BEEF-vdW run on CaZrPb2O6 (space group F-43m) (remark: doubtful) finished: hole mass (harmonic mean over directions) = 1.563 m_e